Simulation summary

Crystal  Space group  Functional  Result
Ru3As2  No. 2  r2SCAN+rVV10  largest atom-resolved magnetic moment 0.31 μB; magnetic polarization J 0.00 T; unsigned degree of spin polarisation at EF 0.00 %; energy gain of the FM state over the most stable alternative spin configuration -8 meV per magnetic atom
MgFeMoO4  No. 74  r2SCAN+U  largest atom-resolved magnetic moment 3.78 μB; magnetic polarization J 0.00 T; energy gain of the FM state over the most stable alternative spin configuration -238 meV per magnetic atom